Mg2Cd3SSe4 (11-20) surface (R3m), d_slab = 8.4 Å; DFT (PBEsol); ionization potential (IP) 5.94 eV
VMo3 (110) surface (Fm-3m), d_slab = 6.5 Å; DFT-LDA (remark: doubtful); D(E) averaged from about 0.2 eV below to about 0.2 eV above E_F 1.208 states/eV per atom
ordered Ba0.8Sr0.2Zn (P4/mmm); MS1; D(E) averaged from about 0.2 eV below to about 0.2 eV above E_F 0.805 states/eV per atom
Ge2Si2C (010) surface (Cm), d_slab = 5.4 Å; DFT-LDA (remark: doubtful: it includes the strain energy of another functional's geometry); surface energy γ 1.47 J m-2